crystal & case & method & remark & result \\
\hline
hydrogenated amorphous silicon carbonitride (SiCN:H) with 39% H (modelled as Si36N22C28H54) & reaction Si-C + H2 → Si-H + H-C of one molecule with one Si-C bond, at one 1.89 Å bond picked as typical, with the attacked Si bonded to 1 N and 3 C, and the leaving C to 4 Si at angles of 89°, 104° and 132° to the bond & PBE0-D3(BJ) on r2SCAN+rVV10 geometries & barely checked against measurements; the glass is a bond-switching model; probably about 0.2 eV too low, to judge by coupled cluster on molecules & E(TS) − E(free molecule) − E(empty glass) 3.22 eV; reaction barrier measured from the molecule's most stable state beside the bond 3.18 eV \\
amorphous SiO$_{2}$ surface with an OH density of 4.1 nm⁻² & reaction O-[C4H12NSi]* + Ru(dmpd)2 → O-Ru(dmpd)* + [C4H12NSi]dmpd (Ru(dmpd)2 = bis(2,4-dimethylpentadienyl)ruthenium) at a full inhibitor layer of bis(dimethylamino)dimethylsilane (bound by SiMe2(NMe2)2 + H* → SiC4H12N* + C2H7N; 2.1 per nm²), in-plane cell area 1.45 nm² & rev-vdW-DF2//r2SCAN+rVV10 & not checked against measurements; a higher saddle may lie on the way; a spectator ligand has slipped on or left its metal; one patch of a glass that a learned potential made; the slab has a lower form & E$_{TS}$ relative to the separated reactants 3.86 eV; E$_{TS}$ − E$_{IS}$, with the adsorbed state as initial state (IS) 4.68 eV \\
W (110), bare & reaction MoCl5 → MoCl4* + Cl* at a full inhibitor layer of aniline (bound by aniline → C6H6N* + ½ H2; 2.0 per nm²), less one molecule per cell,, in-plane cell area 1.48 nm² & r2SCAN+rVV10 & not checked against measurements & E$_{TS}$ relative to the separated reactants -7.03 eV; E$_{TS}$ − E$_{IS}$, with the adsorbed state as initial state (IS) 0.18 eV; ΔE$_{TS}$, inhibited minus uninhibited surface, each at its best site -0.27 eV; energy change of reaction from isolated reactants to adsorbed products -7.34 eV \\
amorphous Si$_{3}$N$_{4}$, surface groups: 4.3 NH$_{2}$/nm² + 4.3 NH/nm² & reaction [C4H10O3Si]H* + Hf(NMe2)4 → [C4H10O3Si]Hf(NMe2)3* + HNMe2 (Hf(NMe2)4 = tetrakis(dimethylamido)hafnium) at a full inhibitor layer of butyltrihydroxysilane (bound by Si(nBu)(OH)3 + NH2* → SiC4H11O3* + NH3; 3.4 per nm²), in-plane cell area 1.16 nm² & r2SCAN+rVV10 & not checked against measurements; its edge-sharing tetrahedra may be unusually reactive; one patch of a glass that a learned potential made; the slab has a lower form & E$_{TS}$ relative to the separated reactants -0.30 eV; E$_{TS}$ − E$_{IS}$, with the adsorbed state as initial state (IS) 0.50 eV; energy change of reaction from isolated reactants to adsorbed products -1.30 eV; ΔE, separated reactants → separated products -1.02 eV \\
phosphorus-doped oxide (PSG) with 1 P per 8 Si (Si$_{32}$P$_{4}$O$_{74}$ cell) & reaction P-O + HF → P-F + H-O of one molecule with one P-O bond, one scissile bond (1.58 Å, chosen for a low TS), attacked P center bound to 4 O, leaving-group O to 1 P and 1 Si at 137° to the scissile bond & r2SCAN on r2SCAN+rVV10 geometries & barely checked against measurements; the glass is a bond-switching model; other bonds change too; probably about 0.2 eV too low, to judge by coupled cluster on molecules; the highest of 2 saddles; the H passes by way of another atom; a higher saddle may lie on the way & E(TS) − E(free molecule) − E(empty glass) 0.71 eV; reaction barrier measured from the molecule's most stable state beside the bond 1.36 eV \\
a-Al$_{2}$SiO$_{5}$ & reaction Si-O + H2O → Si-OH + H-O of one molecule with one Si-O bond, one site selected for a low-lying product, d(Si–O) = 1.61 Å, ∠Si–O–Al = 113°, attacked Si with 4 O neighbors, leaving O with 1 Si and 1 Al & r2SCAN on r2SCAN+rVV10 geometries & barely checked against measurements; a learned potential made the glass; other bonds change too; probably about 0.2 eV too low, to judge by coupled cluster on molecules; the search is unsure in glasses with a metal; the highest of 2 saddles; a higher saddle may lie on the way & E(TS) − E(free molecule) − E(empty glass) 0.50 eV \\
amorphous HfO2 with 6.7 OH per nm² & reaction O-[C6H11]* + HfCp(NMe2)3 → O-Hf(C5H5)(NMe2)2* + [C6H11]NMe2 (HfCp(NMe2)3 = (cyclopentadienyl)tris(dimethylamido)hafnium) at a full inhibitor layer of 3-hexyne (bound by hexyne + H* → C6H11*; 2.5 per nm²), 1.19 nm² cell & HSE06-D3(BJ)//r2SCAN+rVV10 & not checked against measurements; a higher saddle may lie on the way; an unconfirmed saddle; one patch of a glass that a learned potential made & E$_{TS}$ relative to the separated reactants 1.75 eV; E$_{TS}$ − E$_{IS}$, with the adsorbed state as initial state (IS) 2.55 eV \\
Mo (110), bare & reaction [C6H17N2Si]* + Mo(PhEt)2 → [C6H17N2Si]Mo(PhEt)* + PhEt (Mo(PhEt)2 = bis(ethylbenzene)molybdenum) at a full inhibitor layer of bis(dimethylamino)dimethylsilane (bound by SiMe2(NMe2)2 → SiC6H17N2* + ½ H2; 2.0 per nm²), in-plane cell area 1.54 nm² & rev-vdW-DF2//r2SCAN+rVV10 & not checked against measurements; a structure isn't fully relaxed; an unconfirmed saddle & E$_{TS}$ relative to the separated reactants 1.83 eV \\
amorphous Al$_{2}$O$_{3}$ surface with an OH density of 7.2 nm⁻² & reaction [C5H7O2]* + Mo(C6H6)2 → [C5H7O2]Mo(C6H6)* + C6H6 at a full inhibitor layer of acetylacetone (enol) (bound by Hacac + OH* → C5H7O2* + H2O; 3.6 per nm²), in-plane cell area 1.11 nm² & optB88-vdW//r2SCAN+rVV10 & not checked against measurements; a structure isn't fully relaxed; from a constrained structure, not a true saddle; one patch of a glass that a learned potential made; the slab has a lower form; the top may be a constrained point on the way into the layer; the true top may be higher & E$_{TS}$ relative to the separated reactants 0.93 eV \\
Cu (111), bare & reaction [C4H9S]* + HfCpCl3 → Cl* + [C4H9S]Hf(C5H5)Cl2 (HfCpCl3 = trichloro(cyclopentadienyl)hafnium) at a full inhibitor layer of butanethiol (bound by BuSH → C4H9S* + ½ H2; 6.1 per nm²), in-plane cell area 1.48 nm² & r2SCAN+rVV10 & not checked against measurements; a surface atom is drawn up, over an unknown barrier; an inhibitor lifts off the surface, over an unknown barrier; from a constrained structure, not a true saddle & E$_{TS}$ relative to the separated reactants 3.05 eV; E$_{TS}$ − E$_{IS}$, with the adsorbed state as initial state (IS) 3.42 eV \\
hydroxylated monoclinic ZrO$_{2}$(-111) facet bearing 4.5 bridging OH groups per square nanometer & reaction O-H* + Hf(NMe2)4 → O-Hf(NMe2)3* + HNMe2 (Hf(NMe2)4 = tetrakis(dimethylamido)hafnium) at a full inhibitor layer of butylphosphonic acid (bound by BuPO3H2 + OH* → PC4H10O3* + H2O; 4.5 per nm²), less one molecule per cell,, in-plane cell area 1.33 nm² & optB88-vdW//r2SCAN+rVV10 & not checked against measurements; a higher saddle may lie on the way; an unconfirmed saddle; the reference layer relaxed to a lower form & E$_{TS}$ relative to the separated reactants 0.52 eV; E$_{TS}$ − E$_{IS}$, with the adsorbed state as initial state (IS) 1.67 eV; ΔE$_{TS}$, inhibited minus uninhibited surface, each at its best site 2.73 eV \\
disordered RuO$_{2}$/Ru(0001) with 3.8 OH nm⁻², a stand-in for ruthenium's native oxide & reaction BuPO3H2 → O2P(OH)Bu* + H* (by O-H scission; BuPO3H2 = butylphosphonic acid), in-plane cell area 1.57 nm² & r2SCAN+rVV10 & this method missed its lab check on barriers; a lower path may exist; a structure isn't fully relaxed; one patch of a glass that a learned potential made & E$_{TS}$ relative to the separated reactants -1.94 eV \\
clean TiN (100) facet & reaction Mo(cht)(CO)3 → C10H7MoO3* + H* (by C-H scission, on the surface's metal atoms; Mo(cht)(CO)3 = tricarbonyl(cycloheptatriene)molybdenum), in-plane cell area 1.16 nm² & rev-vdW-DF2//r2SCAN+rVV10 & r2SCAN+rVV10 missed its lab check on barriers & E$_{TS}$ relative to the separated reactants -0.16 eV \\
H/Si(100)-(2×1) at one H per dimer atom & reaction Si-H* + Ru(EtCp)(dmpd) → Si-Ru(dmpd)* + EtCpH (with further changes of bonds; Ru(EtCp)(dmpd) = (2,4-dimethylpentadienyl)(ethylcyclopentadienyl)ruthenium), in-plane cell area 1.18 nm² & optB88-vdW//r2SCAN+rVV10 & r2SCAN+rVV10 missed its lab check on barriers; a lower path may exist; the saddle covers only part of the step & E$_{TS}$ relative to the separated reactants 0.70 eV \\
methylated silica glass (SiCOH) with three Si atoms for every two methyl groups (simulation cell Si$_{27}$C$_{18}$O$_{45}$H$_{54}$) & reaction Si-CH3 + H2 → Si-H + CH4 of one molecule with one Si-CH3 bond, attack on Si bonded to 3 O and 1 C, cleaving one typical 1.83 Å bond to C that carries 3 H and 1 Si, at 109°, 111° and 112° to that bond & PBE0-D3(BJ) on r2SCAN+rVV10 geometries & barely checked against measurements; the glass is a bond-switching model; other bonds change too; probably about 0.2 eV too low, to judge by coupled cluster on molecules & E(TS) − E(free molecule) − E(empty glass) 2.99 eV; reaction barrier measured from the molecule's most stable state beside the bond 3.07 eV \\
organosilicate glass (SiCOH) with 25% of the bridging O atoms replaced by CH$_{2}$ (Si$_{32}$C$_{16}$O$_{48}$H$_{32}$ supercell) & reaction Si-O + H2O → Si-OH + H-O of one molecule with one Si-O bond, scissile bond of 1.62 Å chosen to give a low-energy product, attacked Si center 4-fold coordinated by O, departing O 2-fold by Si with a bond angle of 162° & PBE0-D3(BJ) on r2SCAN+rVV10 geometries & barely checked against measurements; the glass is a bond-switching model; probably about 0.2 eV too low, to judge by coupled cluster on molecules & E(TS) − E(free molecule) − E(empty glass) 1.03 eV; reaction barrier measured from the molecule's most stable state beside the bond 1.32 eV \\
SiOₓ glass (x = 1.75, simulated as Si$_{40}$O$_{70}$) & reaction Si-Si + HF → Si-F + H-Si of one molecule with one Si-Si bond, selected typical bond: 2.38 Å, target Si coordination: 3 O and 1 Si, leaving Si coordination: 3 O and 1 Si, angles to the bond at the leaving atom: 109°, 110°, 117° & rev-vdW-DF2 on r2SCAN+rVV10 geometries & barely checked against measurements; the glass is a bond-switching model; other bonds change too; probably about 0.2 eV too low, to judge by coupled cluster on molecules & E(TS) − E(free molecule) − E(empty glass) 1.55 eV; reaction barrier measured from the molecule's most stable state beside the bond 1.86 eV \\
a-MgAl$_{2}$O$_{4}$ & reaction Mg-O + H2O → Mg-OH + H-O of one molecule with one Mg-O bond, at a representative 2.2 Å Mg–O bond, with the attacked Mg coordinated by 5 O, and the leaving O by 2 Al and 2 Mg at 90°, 95° and 106° to that bond & r2SCAN+rVV10 & barely checked against measurements; a learned potential made the glass; other bonds change too; probably about 0.2 eV too low, to judge by coupled cluster on molecules; the search is unsure in glasses with a metal & E(TS) − E(free molecule) − E(empty glass) 1.13 eV; reaction barrier measured from the molecule's most stable state beside the bond 0.29 eV \\
Ru (0001), bare & reaction Hf(MeCp)2Me(OMe) → Hf(MeCp)2(OMe)* + Me* (Hf(MeCp)2Me(OMe) = methoxo(methyl)bis(methylcyclopentadienyl)hafnium) at a full inhibitor layer of butanethiol (bound by BuSH → C4H9S* + ½ H2; 5.7 per nm²), less one molecule per cell,, in-plane cell area 1.57 nm² & optB88-vdW//r2SCAN+rVV10 & not checked against measurements; from a constrained structure, not a true saddle & E$_{TS}$ relative to the separated reactants 1.60 eV; E$_{TS}$ − E$_{IS}$, with the adsorbed state as initial state (IS) 2.61 eV; ΔE$_{TS}$, inhibited minus uninhibited surface, each at its best site 2.91 eV \\
non-crystalline SiBCN with 8 atom % H (represented by Si$_{28}$B$_{24}$N$_{54}$C$_{8}$H$_{10}$) & reaction B-C + H2O → B-OH + H-C of one molecule with one B-C bond, at one B–C bond (1.59 Å) chosen for its low-lying transition state, where the attacked B has 2 N and 1 C neighbors and the leaving C has 3 B and 1 Si, at 99°, 116° and 126° to the bond & PBE0-D3(BJ) on r2SCAN+rVV10 geometries & barely checked against measurements; the glass is a bond-switching model; this glass's gap and easiest reactions may be those of defects; probably about 0.2 eV too low, to judge by coupled cluster on molecules & E(TS) − E(free molecule) − E(empty glass) -0.09 eV; reaction barrier measured from the molecule's most stable state beside the bond 1.11 eV \\
bare Co(0001) & reaction Ru(EtCp)2 → C14H17Ru* + H* (by C-H scission; Ru(EtCp)2 = bis(ethylcyclopentadienyl)ruthenium) at a full inhibitor layer of acetic acid (bound by AcOH → C2H3O2* + ½ H2; 6.8 per nm²), 1.47 nm² cell & optB88-vdW//r2SCAN+rVV10 & not checked against measurements; an unconfirmed saddle; the inhibitors move aside, over an unknown barrier & E$_{TS}$ relative to the separated reactants 1.29 eV; E$_{TS}$ − E$_{IS}$, with the adsorbed state as initial state (IS) 2.09 eV; ΔE$_{TS}$, inhibited minus uninhibited surface, each at its best site 1.74 eV \\
amorphous TiO2 with 4.1 OH per nm² & reaction [C4H10O3P]H* + Hf(NMe2)4 → [C4H10O3P]Hf(NMe2)3* + HNMe2 (Hf(NMe2)4 = tetrakis(dimethylamido)hafnium) at a full inhibitor layer of butylphosphonic acid (bound by BuPO3H2 + OH* → PC4H10O3* + H2O; 3.4 per nm²), 1.46 nm² cell & optB88-vdW//r2SCAN+rVV10 & not checked against measurements; from a constrained structure, not a true saddle; one patch of a glass that a learned potential made & E$_{TS}$ relative to the separated reactants -1.44 eV \\
Cu$_{2}$O(100) surface bearing 5.6 bridging OH groups per nm², representing the native oxide of copper & reaction Mo(C6H6)2 → Mo(C6H6)* + C6H6, in-plane cell area 1.43 nm² & optB88-vdW//r2SCAN+rVV10 & r2SCAN+rVV10 missed its lab check on barriers; a higher saddle may lie on the way; a lower path may exist; a structure isn't fully relaxed; an unconfirmed saddle; its electronic state is in doubt & E$_{TS}$ relative to the separated reactants 0.62 eV \\
amorphous CaMgSi2O6 & reaction Ca-O + H2O → Ca-OH + H-O of one molecule with one Ca-O bond, at one 2.24 Å bond picked for a low transition state, with the attacked Ca bonded to 5 O, and the leaving O to 1 Si, 1 Mg and 1 Ca at angles of 99° and 107° to the bond & PBE0-D3(BJ) on r2SCAN+rVV10 geometries & barely checked against measurements; a learned potential made the glass; other bonds change too; probably about 0.2 eV too low, to judge by coupled cluster on molecules; the search is unsure in glasses with a metal; the attacked bond doesn't fully break & E(TS) − E(free molecule) − E(empty glass) -0.45 eV; reaction barrier measured from the molecule's most stable state beside the bond 0.31 eV \\
a-Y$_{2}$Si$_{2}$O$_{7}$ & reaction Si-O + H2O → Si-OH + H-O of one molecule with one Si-O bond, at a 1.66 Å scissile bond chosen as representative, where the attacked silicon has 4 O ligands and the leaving oxygen binds 1 Si and 2 Y at 99° and 126° to the bond & r2SCAN on r2SCAN+rVV10 geometries & barely checked against measurements; a learned potential made the glass; other bonds change too; probably about 0.2 eV too low, to judge by coupled cluster on molecules; the search is unsure in glasses with a metal; a higher saddle may lie on the way & E(TS) − E(free molecule) − E(empty glass) 1.44 eV \\
amorphous Si$_{42}$C$_{10}$O$_{64}$ cell representing H-free SiOC with 9 at.% C & reaction Si-O + NH3 → Si-NH2 + H-O of one molecule with one Si-O bond, site-averaged over 3 representative bonds & r2SCAN on r2SCAN+rVV10 geometries & barely checked against measurements; the glass is a bond-switching model; probably about 0.2 eV too low, to judge by coupled cluster on molecules; at some sites the attacked bond doesn't fully break & E(TS) − E(free molecule) − E(empty glass) 1.77 eV \\